[HSE06] monoclinic Ag3 F7 Ge1 (space group #8): computed direct band gap = 2.92 eV, computed SOC-corrected band gap = 2.51 eV
[HSE06] tetragonal Mn1 Po4 Si1 Tl2 (space group #121): computed direct band gap = 0.52 eV